Computed values

| crystal | space group | system | method | electron work function [eV] |
|---|---|---|---|---|
| Sc5PtIn4 (110) surface | No. 123 | 9.2 Å film | r2SCAN meta-GGA | 3.75 |